When ordered RbKAgAs0.75P0.25 (Cm) is calculated with GAM (remark: doubtful: it includes the strain energy of another functional's geometry), the energy of mixing from RbKAgP and RbKAgAs in the P21/m structure is 1.382 meV/atom.
When Ag2In2GeO6 (C2/m) is calculated with MACE-MPA-0 (machine-learned potential), the formation energy is -1.31 eV/atom.